First-principles data

crystal, theory, theoretical energy gap between occupied and unoccupied states [eV]
stannite-type Cu2CdSnSe4, HSE06, 0.618